| compound | symmetry | case | method | remark | result |
|---|---|---|---|---|---|
| (2×1)-reconstructed Si(100) carrying one H on every dimer atom | - | etch step F2(g) → F (on a further Si) + F (on its neighbour Si), with the surface's Si-Si parted (the first reaction of F2 near the Si-Si dimer bond of (*Si)2(*SiH)SiH; doped with As; As in place of a subsurface Si, two bonds from the site), surface unit cell of 1.18 nm² | r²SCAN+rVV10 | not checked against measurements | reaction energy (from the separated reactants to the product) -6.49 eV |
| 4H-SiC | - | carbon divacancy (V_C–V_C), kk configuration on C sites, total magnetic moment 1 μ_B for q = -1 and 0 μ_B for q = -2 | DD-r²SCAN | - | mass-weighted displacement ΔQ between the charge states (-1/-2) 2.03 amu^½ Å; largest displacement of an atom between the charge states (-1/-2) 0.25 Å |
| amorphous InGaZnO4 of low density (5.53 g/cm³) | - | H atom (neighbours Ga at 1.63 Å (which has 3 O), In at 1.90 Å (4 O); nearest O at 2.64 and 2.70 Å) at an O vacancy holding one H (charge -1; as H on metal; the missing O was bonded to 1 In and 2 Ga; nearest metals Ga at 1.6 Å, In at 2.1 Å, Ga at 2.5 Å, Zn at 3.4 Å and In at 3.5 Å) | HSE06 on r²SCAN geometries | such values missed their lab check, which had only other elements; a learned potential made the glass; metals trap two of the electrons, and in HSE06 such forms are almost never as stable as charge +1; includes a lasting rearrangement of the glass | quadrupole coupling C_Q of ²H 0.091 MHz; field-gradient asymmetry η 0.16 |
| second activated complex formed as F⁻ breaks the Ge–Si bond of GeF3-SiH3 (a cluster mimicking SiGe) in aqueous solution | - | 3 further explicit waters, etchant at 1 mol/L, associative path; at this point: Ge-O forms | ωB97M-V/SMD//B3LYP-D4 | - | Ge-Si Wiberg bond order (bond to the leaving group) 0.90; intrinsic atomic orbital charge on the central Ge 1.46 e; intrinsic atomic orbital charge on the leaving Si 0.42 e; Ge-O Wiberg bond order (forming bond) 0.14 |
| amorphous Ga-Zn oxide (Ga:Zn = 1:2) | - | H atom (neighbours Ga at 1.55 Å (which has 3 O); nearest O at 2.65 and 2.82 Å) at an O vacancy holding one H (charge 0; as H on metal; the missing O was bonded to 3 Ga; nearest metals Ga at 1.7 Å, Ga at 1.9 Å, Ga at 2.1 Å, Zn at 2.6 Å and Zn at 3.4 Å) | r2SCAN | not checked against measurements; a learned potential made the glass; it may ionize in a larger cell; this form is never the stable one in HSE06 | isotropic ¹H hyperfine coupling 57.1 MHz; principal ¹H hyperfine value (smallest in size) 54.1 MHz; principal ¹H hyperfine value (middle in size) 55.3 MHz; principal ¹H hyperfine value (largest in size) 61.9 MHz |
| isolated slab with 5 metal-atom layers built from bulk ferroelectric Pca21 HfO2 in the (101) orientation | - | polar axis along c, clean surfaces | r²SCAN+rVV10 | not checked against measurements; includes the effect of the field from its faces' net charge; it may have no barrier to the lower form; only metastable | excess energy per surface area (mean of both faces, relative to the crystal) 2.407 J/m²; energy relative to the bulk monoclinic (P21/c) phase 1138.2 meV per cation; energy above the lowest structure found for this film 104 meV per cation |
| SiO2 on Si(001) | - | Si dangling bond (backed by three Si, a model of the Pb1 centre) with added O near the interface, 0.7 Å into the Si from interface 2 | HISS | one site in one model; a lower structure may be missing; the passivant also bonds to other atoms; the defect moves or rebonds away from this site; a nearby site is lower; the same calculation in HSE06 missed its lab check | transition level above valence band of Si (+1/0) 0.46 eV |
| zinc blende InAs | - | P incorporated on the In sublattice (P_In), +2 charge state, 1 × 10²⁰ defects per cm³, excluding phonon scattering by free carriers | PBEsol (partly with r²SCAN force constants) + T-matrix and Boltzmann transport | the same calculation in r2SCAN missed its lab check on dopants that give free carriers; the defect's scattering is probably a little low; the host's gap nearly or wholly closes in this functional | mean phonon-defect scattering rate from the force-constant change alone (0.5 THz) 0.015 ns⁻¹; mean phonon-defect scattering rate from the force-constant change alone (1 THz) 2.3 ns⁻¹; mean phonon-defect scattering rate from the force-constant change alone (1.5 THz) 62 ns⁻¹; mean phonon-defect scattering rate from the force-constant change alone (2 THz) 74 ns⁻¹ |
| a-SiO2 with 4.1 surface OH sites per nm² | - | band of the bend of OH bonded to Si (the higher in wavenumber of 2 such; one mode per cell) at the reacting site before the step O-SiHCl2* + H2O → O-SiHCl(OH)* + HCl (earlier: SiHCl3 binds at O-H and loses Cl as HCl), 1.5 nm² supercell | rev-vdW-DF2 | such values missed their lab check in r2SCAN+rVV10; one small patch, and a learned potential made the glass | harmonic wavenumber 1141 cm-1 |
| amorphous In-Ga-Zn oxide (In:Ga:Zn = 4:2:3) | - | O atom (bonded to 3 In and 1 Zn at 1.95 to 2.25 Å), defect-free, quenched sample 2 | r²SCAN with semicore states | such values missed their lab check; a learned potential made the glass | quadrupole coupling C_Q of ¹⁷O 2.65 MHz |
| the gas-phase dissociation Au(C2H4) → Au + C2H4 | - | - | PBE0-D3(BJ)//ωB97X-D3(BJ) | not checked against measurements | bond dissociation energy at 0 K 0.56 eV |
| oxygen vacancy in amorphous indium–gallium–zinc oxide (In:Ga:Zn atomic ratio 2:1:3) | - | 162-atom model no. 7 | HSE06 + transition-state theory with r²SCAN prefactors | a learned potential made the glass; not checked against measurements | log10 of the defect's diffusivity in cm²/s (charge +2, at 100 °C) -20.2; log10 of the defect's diffusivity in cm²/s (charge +2, at 200 °C) -16.1; log10 of the defect's diffusivity in cm²/s (charge +2, at 300 °C) -13.5; log10 of the defect's diffusivity in cm²/s (charge +2, at 400 °C) -11.6 |
| the reaction O2* → 2 O* on Si-terminated tetragonal MoSi2(112) precovered with 7.3 O per nm² | - | 1.24 nm² cell | r²SCAN+rVV10//rev-vdW-DF2 | the same calculation in rev-vdW-DF2 missed its lab check on clean surfaces' barriers; the layer has a lower arrangement that the search missed; the surface itself rearranges; counts from the reactant's rearranged layer; the top may be too high, as its layer is in a higher form than the reactant's; may include a further rebuilding of the surface; any barrier to entering the layer is left out | energy of the transition state relative to the gas-phase reactant -3.12 eV |
| gaseous dmamp | - | name: 1-dimethylamino-2-methyl-2-propoxyl radical | CCSD(T)//ωB97X-D3(BJ) | - | adiabatic electron affinity 2.07 eV |
| amorphous In-Ga-Zn oxide (In:Ga:Zn = 5:1:3) | - | O atom (neighbours Zn at 1.88 Å (which has 3 O), Zn at 2.05 Å (5 O), In at 2.07 Å (4 O); H at 2.26 Å; 2.26 Å from the defect) at an O vacancy holding one H (charge -1; as H on metal; the missing O was bonded to 1 Ga and 2 Zn; nearest metals In at 1.6 Å, In at 1.8 Å, Zn at 1.9 Å, Zn at 3.5 Å and In at 3.6 Å) | r²SCAN ΔSCF | not checked against measurements; a learned potential made the glass; it may ionize in a larger cell; metals trap two of the electrons, and in HSE06 such forms are almost never as stable as charge +1; without the cell's charged background, about 0.2 eV higher per unit of positive charge | core-level O 1s binding-energy shift (relative to its element's mean in the defect-free film) -1.43 eV |
| oxygen vacancy (V_O) close to the interface between amorphous SiO2 and amorphous InGaZnO4 | - | interface 1, depth 4.2 Å into a-InGaZnO4, CN(Ga) = 1, CN(In) = 2 | HSE06 | one site in one model; a nearby site is lower; a lower state of another sort isn't counted; not converged with the cell's size; a lower structure may be missing; this method missed its lab check | effective correlation energy U (charge +1) -0.57 eV |
| clean GaN(11-20) surface | - | reaction SiH2Cl2(g) → SiH2Cl* + Cl* (dissociative adsorption; SiH2Cl goes to the N atom and Cl to the Ga atom) at two bonded surface atoms (bare Ga and bare N), 1.14 nm² surface cell | r²SCAN+rVV10 | its k-points omit Γ, so the gap may be too wide | highest occupied level of the slab (before the step, relative to vacuum) -6.20 eV; lowest unoccupied level of the slab (before the step, relative to vacuum) -3.12 eV |
| CoSi2 | Fm-3m | stoichiometric compound | RPBE + transition-state theory with r²SCAN vibrations | the same calculation in r2SCAN missed its lab check on diffusion in compounds; the vibrations may not be converged with the k-points; a lower path may exist | log10 of the net-transport (not tracer) diffusivity of whole formula units in cm²/s at 100 °C -47.7; log10 of the net-transport (not tracer) diffusivity of whole formula units in cm²/s at 300 °C -32.2; log10 of the net-transport (not tracer) diffusivity of whole formula units in cm²/s at 400 °C -27.6 |
| Re2C | P63/mmc | relaxed using the r2SCAN functional | r2SCAN | - | product ρλ of resistivity and mean free path (constant mean free path, along a) 16.1 ×10⁻¹⁶ Ω m²; product ρλ of resistivity and mean free path (constant mean free path, along c) 6.74 ×10⁻¹⁶ Ω m²; product ρλ of resistivity and mean free path (constant mean free path, from the conductivity's mean over directions) 11.0 ×10⁻¹⁶ Ω m² |
| the aqueous cleavage of the Ga-As bond of Ga(OH)2(H2O)-AsH2 (a cluster model of GaAs) by OH⁻ | - | no further explicit waters, etchant at 1 mol/L, hydrolysis | PBE0-D3(BJ)/SMD//B3LYP-D4 | this method missed its lab check; the change with temperature is unreliable; the metal has fewer neighbors than in many solids, so may react far more easily than its film; the metal may hold too few waters; with so few waters the separated reactants lie too high, so the etchant seems too reactive; ωB97M-V's barriers on metals are below measured ones | log10 of the Eyring rate per bond in s⁻¹ (80 °C, 1 mol/L of etchant) -0.7 |
| reaction GeH2Cl(g) → GeH2(g) + Cl(g) | - | - | r²SCAN-D4//ωB97X-D3(BJ) | not checked against measurements | bond dissociation energy at 0 K 3.27 eV |
| gas-phase dissociation AlH2Et⁻ → AlH2 + C2H5⁻ | - | - | ωB97M-V//ωB97X-D3(BJ) | not checked against measurements | dissociation energy at 0 K 3.67 eV |
| gas-phase reaction MoOCl4 + SiH3OH → MoO(OSiH3)Cl3 + HCl | - | second reactant: a molecular model of a lone silanol, in its smallest model; surface modeled: silica | transition-state theory with Eckart tunneling on r²SCAN-D4//ωB97X-D3(BJ) | not checked against measurements | log10 of the rate constant in cm³ molecule⁻¹ s⁻¹ (100 °C, high-pressure limit) -15.6; log10 of the rate constant in cm³ molecule⁻¹ s⁻¹ (200 °C, high-pressure limit) -15.4; log10 of the rate constant in cm³ molecule⁻¹ s⁻¹ (300 °C, high-pressure limit) -15.3; log10 of the rate constant in cm³ molecule⁻¹ s⁻¹ (400 °C, high-pressure limit) -15.1 |
| hydrogen interstitial (H_i) in amorphous Ga-Zn oxide with Ga:Zn = 1:1 | - | charge state q = +1, hydroxyl with r(O–Zn) = 1.91, 1.99 Å, r(O–Ga) = 2.35 Å and r(H···O) = 1.69 Å to the next O | r2SCAN | a learned potential made the glass; this method's wavenumbers just missed their lab check | harmonic O-H stretch wavenumber 3163 cm-1; O-H bond length 0.993 Å; Bader charge of H 0.61 e |
| Ti2N | P42/mnm | H hopping between interstitial positions, at the highest-energy saddle point for 3D diffusion, H coordinated by 4 Ti and 2 N | r2SCAN | - | shortest H-Ti distance 1.73 Å; shortest H-N distance 2.08 Å; distance of H from the nearest ideal Ti site 1.71 Å; length of H's hop 1.95 Å |
| bare WC(0001), ending in W | - | (dimethylamino)trimethylsilane adsorbed, 0.88 nm² cell | RPBE//r²SCAN+rVV10 | not checked against measurements; a lower, reacted state exists | molecular adsorption energy (negative if bound) 0.58 eV |
| gas-phase dissociation MoCp(NH2)2⁺ → Mo(NH2)2 + Cp⁺ | - | - | ωB97M-V//ωB97X-D3(BJ) | not checked against measurements; a ground state's spin is unsure | dissociation energy at 0 K 5.78 eV |
| gas-phase dissociation GaMe(tBu) → Ga(tBu) + CH3 | - | - | r²SCAN-D4//ωB97X-D3(BJ) | not checked against measurements | bond dissociation energy at 0 K 1.50 eV |
| bare Ru(0001) | - | bis(ethylcyclopentadienyl)ruthenium adsorbed on a full inhibitor layer of ethanol (bound by EtOH → C2H5O* + ½ H2; 5.7 per nm²), less one molecule per cell,, 1.57 nm² cell, gas at 10 Pa | transition-state theory on r²SCAN+rVV10 | not checked against measurements; with estimated vibrations | log10 of the equilibrium fractional coverage by the intact molecule, ignoring reactions (250 °C) -8.4 |
| hydroxylated anatase TiO2(001) surface (4.7 terminal OH/nm²) | - | Ti atom (in Cl2Ti; bonded to 2 Cl, and to 2 O of the surface) of the adsorbed product of the step O-H* + O-TiCl3* → (O)2TiCl2* + HCl (earlier: TiCl4 binds at O-H and loses Cl as HCl), coverage 0.78 × 10¹⁴ cm⁻² | r²SCAN ΔSCF on r²SCAN+rVV10 geometries | its lab check passed, but had no case like this; the real surface's full reconstruction is left out; its calibration, in a metal, may not carry over; the product may have lower forms; less sure for a transition metal in a compound | core-level Ti 2p3/2 binding energy (from the vacuum level of the adsorbate-free surface, calibrated to one measured line) 463.13 eV |
| an O vacancy holding one H in amorphous In-Ga-Zn oxide (In:Ga:Zn = 2:3:1) | - | mean over sites | r2SCAN | a learned potential made the glass; not checked against measurements; in r2SCAN it would probably ionise first at some sites | lowest single-hop barrier (charge +1, from H on metal to a hydroxyl) 1.25 eV; lowest single-hop barrier (charge +1, H moves among the metals) 1.26 eV |
| gas-phase fragmentation of the VCl3(SH)⁻ anion to Cl⁻ and neutral VCl2(SH) | - | - | ωB97M-V//ωB97X-D3(BJ) | not checked against measurements; unsure, as CCSD(T) disagrees | dissociation energy at 0 K 3.33 eV |